First-principles data

formula	case	functional	remark	result
SiO2/4H-SiC(11-20)	Si atom (bonded to 3 C at 1.87 to 1.93 Å and 1 Si at 2.44 Å; 2.1 Å from the defect's centre; 0.7 Å into the 4H-SiC from the interface) at an O vacancy with added H (charge +1; 0.7 Å into the amorphous SiO2 from the interface) in a stack	r²SCAN ΔSCF on HSE06 geometries	atoms' shifts narrowly missed their lab check; one small model of the interface; the passivant doesn't stay bonded at the defect; the frozen core made Si's shifts 12% too large in test molecules	Si 2p binding energy minus its average over interior sites of the 4H-SiC without the defect 0.65 eV
SiO2 on (110)-oriented Si	Si atom (bonded to 1 O at 1.66 Å and 3 Si at 2.32 to 2.35 Å; 4.3 Å from the defect's centre; 1.1 Å into the Si from the interface) at interstitial H (charge -1; 2.6 Å into the Si from the interface) in a stack	r²SCAN ΔSCF on HSE06 geometries	atoms' shifts narrowly missed their lab check; one small model of the interface; the frozen core made Si's shifts 12% too large in test molecules	ΔBE (Si 2p, same atom, with defect minus without) -0.45 eV